DFT results

r2SCAN meta-GGA predicts that the recoil ejection of MgF3 from the surface of fluorinated MgO(111), with 13.1 bridging F per nm² (kick along the outward normal to the group MgF3 as a whole with ligands that it shared with its neighbours, which has 3 Mg-O and 6 F-Mg bonds to the surface and whose Mg lies 0.96 Å below the highest atom, 0.91 nm² cell at 0 K) (remark: not checked against measurements) has an unrelaxed removal energy of neutral MgF$_{3}$ (all atoms fixed) of 15.04 eV. r2SCAN+rVV10 predicts that an intact Hf–O bond close to the HfO$_{2}$/Si(001) interface (1.7 Å into the amorphous HfO2 from interface 1, the upper (001) face of Si against HfO2, total charge 0, reaction: among the atoms of Hf-O + H2O, a step that breaks Si-O, Hf-O and O-H and forms Si-O, Si-O and O-H) (remark: one path at one site in one model; a more direct path may be much lower; more than one step, with one saddle converged; not checked against measurements) has a barrier for the forward reaction of 1.51 eV and a reverse reaction barrier of 0.09 eV. RPBE gives migration of the Br interstitial in cubic Ni in Fm$\bar{3}$m, cubic (ferromagnetic state, highest-energy saddle for three-dimensional migration, Br–Ni coordination number 4) a q$_{Bader}$(Br) of -0.23 e, a volume of the Br atom's Bader basin of 14.4 Å^3, a Br site moment, m(Br) of 0.06 μB and a total magnetic moment difference M$_{defect}$ − M$_{perfect}$ of -2.3 μB. ωB97M-V/SMD//B3LYP-D4 with no outer waters predicts that the aqueous conversion of [Hf(C6H6NO6)(OH)(H2O)3] (dodecahedral, singlet, ligand bound by 1 amine N and 3 carboxyl O) to [Hf(C6H6NO6)(OH)(H2O)2] (capped octahedral, singlet, ligand bound by 1 amine N and 3 carboxyl O) (balanced by liquid water; ligand, in any protonation state: nitrilotriacetate) (remark: not checked against measurements) has a standard free energy change ΔG° at 25 °C of -2.3 kJ/mol. r2SCAN meta-GGA predicts that the recoil ejection of TiO3 from the surface of TiN(100) partially O-substituted on the N sublattice at 8.4 per nm², initially bare (TiO$_{3}$ kicked as a unit along the outward surface normal, shared ligands included, bound by 2 Ti-N and 12 O-Ti bonds, Ti 0.36 Å below the topmost atom, 0.71 nm² supercell, T = 0 K) has a mean Bader charge ⟨q_Ti⟩ of its bonding partners before the recoil of 1.67 e. r2SCAN ΔSCF predicts that a hydroxyl's O at an O vacancy holding two H (charge +2) in amorphous In-Zn oxide (In:Zn = 1:2) (remark: a learned potential made the glass; without the cell's charged background, about 0.2 eV higher per unit of positive charge) has a ΔE$_{B}$(O 1s) relative to the O average in the defect-free film (mean of 7 sites) of 1.45 eV, an E$_{b}$(O 1s, lowest of 7 sites) − E$_{b}$(O 1s, defect-free film mean) of 0.85 eV and a highest O 1s core-level shift among 7 sites, relative to the mean O 1s binding energy of the defect-free film of 1.95 eV. LAK ΔSCF on r2SCAN geometries predicts that a Zn atom (neighbours O at 1.99, 1.99, 2.12 and 2.41 Å; H at 1.69 Å; nearest metal In at 2.97 Å; 1.69 Å from the defect) at interstitial H (charge -1; as H on metal; nearest metals Zn at 1.7 Å, Zn at 1.9 Å, In at 2.3 Å, Zn at 2.5 Å and Zn at 3.1 Å) in amorphous 5:1:6 indium-gallium-zinc oxide (remark: not checked against measurements; a learned potential made the glass; usually not the lowest form at this charge; includes a lasting rearrangement of the glass; without the cell's charged background, about 0.2 eV higher per unit of positive charge) has a ΔBE(Zn 2p) relative to the Zn mean in the defect-free film of 0.09 eV. rev-vdW-DF2 predicts that Ni(CO) adsorbed on Ni-terminated δ-Ni2Si(100) (axes b < a < c) precovered with 15.3 Si per nm² (1.05 nm² cell) has a Bader charge on the adsorbate (net) of -0.46 e, a ΔΦ (after minus before adsorption) of 0.12 eV and a highest harmonic vibrational frequency of the adsorbate of 2012 cm-1.